DFT results

Calculations on OH adsorbed on Si-terminated PtSi(011) (axes b < a < c) precovered with 15.8 Si per nm² (lateral cell area: 1.58 nm²) with r2SCAN+rVV10//rev-vdW-DF2 (remark: the same calculation in rev-vdW-DF2 missed its lab check on clean surfaces; the surface itself rearranges; the layer rearranges into a lower form than its reference; the search may have missed a lower arrangement of the layer) yield a formation energy (against H2O(g) and H2(g)) of -1.36 eV and a change in adsorption energy from the clean surface (positive if weaker) of 0.34 eV.